Calculated properties

Crystal, Symmetry, Method, E_form [eV atom⁻¹]
LiAuMoO4, I-4, BEEF-vdW, -1.57